## CaZrIrO6 in P-31c
r²SCAN shifted to the HSE06 gap results
calculated onset above band gap: 0.08 eV
onset of direct absorption at 10 per μm: 2.29 eV
direct absorption at 589 nm: 0.90 per μm
efficiency of an ideal solar cell 0.5 μm thick by direct absorption: 19.5 %

## CoVS3 in P2_1/m
r²SCAN+rVV10 shifted to the HSE06 gap results
calculated onset above band gap: 0.26 eV
onset of direct absorption at 10 per μm: 1.55 eV
direct absorption at 589 nm: 47 per μm
efficiency of an ideal solar cell 0.5 μm thick by direct absorption: 25.1 %